Computed values

[PBE+U] Na2Mn3TaO8 (P63mc): magnetic moment = 0.86 μB per atom
[HSE06] VSTe, 2D sheet: magnetic moment = 0.33 μB per atom